## gallium phosphide, pair made of a Cd dopant on a Ga site and a Zn dopant on a Ga site (CdGa–ZnGa), charge -1, spin 1/2, about Cs symmetry, nucleus: P with 2 Ga at 2.31 Å, 1 Zn at 2.36 Å and 1 Cd at 2.55 Å, with the most spin
PBEsol on HSE06 geometries results
remark: the isotropic part lacks core polarization; in a test radical the isotropic part was over 25% off the all-electron value
isotropic hfcc a(³¹P): 49.5 MHz
axial hyperfine parameter b of phosphorus-31 (with A∥ = a + 2b): 74.1 MHz